Simulation summary

* In2Ni3Co3 in #38, neutral indium-on-nickel antisite defect (site 1 of 2), 32-atom simulation cell, with respect to the elemental phases: r²SCAN formation energy 0.8 eV
* GaAlAgLiS4 in #82: rSCAN hole mass (harmonic mean over directions) 1.525 m_e, energy of mixing from LiAgAl2S4 and LiAgGa2S4 in the I-4 structure 2.139 meV/atom
* Cd2Cu2Ba2S5 in #12, silver on the copper site, site fraction 1/6: PBEsol substitution energy 0.1 eV
* (110)-oriented Sn3Te surface in #123, 12.3 Å thick layer: r²SCAN mean distance to the nearest neighbour 2.947 Å, distance between the film's outermost nuclei 9.614 Å, shortest distance between two atoms 2.912 Å
* ZrYPSe in #160: v2-sregTM density of states within about 0.4 eV of the Fermi level 0.344 states/eV per atom
* GaIn8Pt3 in #221: r²SCAN lattice constant a 6.448 Å
* AsSBr in #11, free-standing 2D crystal, 1L: LDA (remark: doubtful: it includes the strain energy of another functional's geometry) formation energy -0.4 eV/atom
* Hg2Cd2MgSe5 in #119: WC (remark: doubtful: the gap is so narrow that the bands may be inverted) mean electron effective mass 0.03 m_e
* CuCs5O2Te in #123, neutral copper vacancy, 36 atoms/cell: r²SCAN mean outward shift of the defect site's first shell of neighbours 0.368 Å, largest shift of a host atom 0.368 Å
* FeLaO3 in #74, neutral iron vacancy, 40 atoms/cell: HSE12 (remark: doubtful: the run may have ended in a false, metastable or unconverged electronic or spin state) net spin moment of the cell 28 μB, largest spin moment on one atom 4.136 μB
* kotulskite (PdTe) in P63/mmc, P substituting for Pd, 1 in 16: SG4 density of states within about 0.4 eV of the Fermi level 0.535 states/eV per atom
* PtNi3 in I4/mmm, (100) surface, 5.4 Å film: HSEsol theoretical band gap 0.0 eV